Calculations on a neutral K vacancy (8-fold site) in K4CdCl6 [R-3c] (44-atom cell) with DFT-r2SCAN yield a computed largest eigenvalue gap in the neighborhood of the Fermi level of 4.771 eV and a computed energy gap between occupied and unoccupied states of 0.000 eV.
Calculations on V2MgCl6 [C2/m] with r²SCAN+D3(BJ) (remark: not the ground state; doubtful) yield a harmonic mean of the directional hole effective masses of 5.510 m_0.
Calculations on AlPtCoTi [I-4m2] with DFT-r2SCAN (remark: doubtful: the average over energy may be far from the value at the Fermi level itself, and can even change the other way) yield a density of states within about 0.4 eV of the Fermi energy of 0.521 states/eV per atom.
Calculations on ZnBeS2 [Pmc21] with DFT-HSE06 yield a computed E_g (direct) of 4.459 eV and a harmonic mean of the directional hole effective masses of 0.581 m_0.
Calculations on CuI2Br(110) surface [P21/m] (11.2-Å-thick slab) with DFT-HSE06 (remark: doubtful: it includes the strain energy of another functional's geometry) yield an E_surf of 0.21 J/m2.
With DFT-r2SCAN, we obtain for Ni3Co8 [C2/m] a lattice constant a of 7.753 angstrom, a b of 3.535 angstrom, a c-axis length of 8.901 angstrom, a density of 9.164 g cm⁻³, a mean distance to the closest neighbouring atom of 2.447 angstrom and a β (conventional cell) of 105.8 °.
Calculations on AuSr2(001) surface [Pnnm] (4.5-Å-thick slab) with DFT-r2SCAN yield an E_surf of 0.56 J/m2.
With rev-vdW-DF2, we obtain for a neutral carbon-site vacancy (3-fold site) in PbC4O4 [I41/amd] (36-atom supercell, referenced to the pure elements) (remark: doubtful: it includes the strain energy of another functional's geometry) a formation enthalpy of 1.83 eV.
With DFT-HSE06, we obtain for a neutral chromium-on-gallium antisite in Al2GaCr [I4/mmm] (32-atom supercell, referenced to the pure elements) (remark: doubtful: it includes the strain energy of another functional's geometry) a formation enthalpy of 0.24 eV.
Calculations on a neutral bismuth-on-tellurium antisite (site 3 of 4) in Bi2MnTe4 [P-1] (28 atoms/cell) with PBEsol+DMFT (remark: not the ground state) yield a largest local d moment surviving at long times in the paramagnet of 4.782 Bohr magnetons and a max. d-shell μ_inst of 4.806 Bohr magnetons.
With vdW-DF3-opt1, we obtain for the (100) surface of SrRuPF [P4/nmm] (10.0 Å film) a density of states within about 0.2 eV of the Fermi energy of 0.289 states/eV per atom.
With OFR2, we obtain for Hf2TiPt2NiAl3 [Amm2] a density of states within about 0.4 eV of the Fermi energy of 0.436 states/eV per atom.